## (11-20) SrPdF6 surface (space group R-3m), 10.9 Å film
optB88-vdW results
electron affinity: 6.71 eV